Computed values

* Al5PAs2Sb2 (space group Cm), neutral Sb-on-Al antisite (next to 3 As and 1 Sb), 30-atom cell, from the pure elements: PET-OMAD-S (machine-learned potential) defect formation energy 1.88 eV
* hafnium titanium nitride HfTiN2 (space group C2/m), (010)-oriented surface, film thickness 4.6 Å: DFT-LDA work function Φ 3.30 eV
* hafnium zirconium oxide HfZrO4 (space group Pc), (010)-oriented surface, film thickness 10.5 Å: HSE06@PBE valence band maximum below the vacuum level 8.36 eV
* Hf2Nb2C2PN (space group I4/mmm), neutral P vacancy, 32-atom cell, from the pure elements: GGA-PBEsol defect formation energy -0.43 eV